r2SCAN+rVV10 predicts that Ca4SbPO (I4mm) has a ΔEf of -1.90 eV per atom.

r²SCAN gives TiCoGe (P-62m, #189) a V/N of 13.7 Å3/atom.

r²SCAN gives Ba2SrMoO6 (Fm-3m) a ΔEf of -2.85 eV per atom.

HSE06 gives Eu2CrTaO6 (Fm-3m) a calculated minimum direct energy gap of 1.53 eV and a crystallographic density Dx of 8.58 g/cm3.

PBE predicts that ordered K0.5Li0.5N (P4_2/mmc, #131) has a ΔEf of 0.02 eV per atom.

r²SCAN predicts that YAB (YAl3(BO3)4) (R32) has a r2SCAN high-frequency relative permittivity of 3.08.

r²SCAN gives RuAuCd2H2 (P4/mmm, #123) a ΔEf of 0.03 eV per atom.

PBEsol+DMFT at 600 K with a fixed double counting predicts that VCrRh6 (P4/mmm, #123) (double counting: fixed, kelvin: 600) has a DMFT magnetic-ion character of the band-edge states (lesser of the two edge values, 0 if there is no gap or a broad band defines it) of 0.0 %.